Formula, Space group, Method, Remark, Result
Ag₃In₂AlO₆, "C2/m, #12", DFT-r2SCAN, without LO-TO splitting, highest zone-center phonon frequency 646 cm-1
Ca₃YO₄ (101) surface, "C2/m, #12", DFT-r2SCAN, -, surface energy 0.68 J/m2
HgVO₃, "P-1, #2", DD-r2SCANH with spin-orbit coupling, -, excess of the least direct gap over the band gap by DD-r2SCANH 0.18 eV
Cu₂AlBSe₄ (103) surface, "I-4, #82", DFT-r2SCAN, -, surface energy 0.52 J/m2